Simulation summary

crystal, space group, case, theory, remark, result
Cu, #225, "migration of the Al_Cu–V_Cu pair, path: the lowest for long-range travel", RPBE, a rival form or path lies close; the same calculation in PBEsol missed its lab check, "pressure derivative of the migration barrier, dE_m/dP 1.8 Å3; lowest slope of migration energy vs. tensile biaxial strain in the (111) plane among hop orientations -22 meV/%; maximum ∂Em/∂ε_biax over orientations, (111) plane, tensile strain positive -15 meV/%; lowest (signed) strain coefficient of the migration energy among orientations, under uniaxial tension along [100] -54 meV/%; largest (most positive) strain coefficient of the migration energy among orientations, under uniaxial tension along [100] 23 meV/%"
bare Ru(0001), -, "reaction BuCN → C5H8N* + H* (by C-H scission; BuCN = pentanenitrile), 1.01 nm² cell, gas at 10 Pa", transition-state theory on r2SCAN+rVV10, this method missed its lab check on sticking probabilities, "Arrhenius activation energy for reaction from the adsorbed state (250 °C) 0.62 eV; log10(A / s⁻¹) for the reaction from the adsorbed state at 250 °C 12.8; log k (base 10, k in s⁻¹) for the surface reaction from the adsorbed state at 250 °C 6.8; log10 of the back-reaction rate constant in s⁻¹ at 250 °C 7.3; lg of the reactive collision probability at the surface at 250 °C 0.0"
aq. reaction producing SiH3(OH) + GeF4 from HF + GeF3(OSiH3), -, "in pure water, 1 M undissociated molecules, continuum solvation only", DLPNO-CCSD(T)/CBS//B3LYP-D4 plus ωB97M-V/SMD solvation, checked against only a few measurements; the continuum hydrates HF too weakly, ΔG_rxn at 25 °C 1.3 kJ mol⁻¹
zinc-blende AlAs, F-43m, "P on Al's site, neutral, 1e20 defects/cm³", PBEsol (partly with r2SCAN force constants) + T-matrix and Boltzmann transport, "the same calculation in r2SCAN missed its lab check; from a small supercell, whose images affect the defect strongly; the force constants are rough", average inverse relaxation time for phonon-defect scattering at 0.5 THz 0.25 ns⁻¹; average inverse relaxation time for phonon-defect scattering at 1 THz 5.9 ns⁻¹; average inverse relaxation time for phonon-defect scattering at 1.5 THz 73 ns⁻¹; average inverse relaxation time for phonon-defect scattering at 2 THz 170 ns⁻¹; average inverse relaxation time for phonon-defect scattering at 3 THz 51 ns⁻¹; average inverse relaxation time for phonon-defect scattering at 4 THz 45 ns⁻¹
Si-I, -, "H–Ag complex (H_i–Ag_Si), charge -1, spin 1/2, about Cs symmetry, nucleus: Si with 4 Si at 2.35 to 2.36 Å, 3.8 Å from the atom with the most spin, mean of 2 alike, the higher in axial coupling's size of 2 such", DD-PBE0 on HSE06 geometries, not fully relaxed, N↑ − N↓ in the atom's Voronoi cell 0.016 electrons
gaseous Rh(NH3)⁺, -, "triplet, cation of: amminerhodium", B2GP-PLYP-D3(BJ)//ωB97X-D3(BJ), "the singlet is spin-contaminated, so the true gap is probably about twice this", singlet–triplet electronic energy gap (ES − ET) 0.35 eV
gas-phase dissociative ionization e⁻ + Ru(allyl)I(CO)3 → RuI(CO)3 + allyl⁺ + 2 e⁻, -, -, r2SCAN-D4//ωB97X-D3(BJ), not checked against measurements, minimum energy thermochemically required for the reaction at 0 K 10.70 eV
gas-phase dissociative ionization e⁻ + SbCl2(OEt) → SbCl2⁺ + OEt + 2 e⁻, -, -, PBE0-D3(BJ)//ωB97X-D3(BJ), not checked against measurements; a structure keeps a stray imaginary mode, minimum energy thermochemically required for the reaction at 0 K 11.25 eV